Within r²SCAN, the iridium tungsten oxide IrWO5 (Amm2, no. 38) (+1.6% biaxial strain in (001), no Poisson relaxation) is found to have a calculated band-gap energy of 0.0 eV.
the Ni-Pd compound NiPd (R-3m, no. 166) (under 3 GPa) was studied in PBEsol, where its V/N equals 13 Å³ per atom.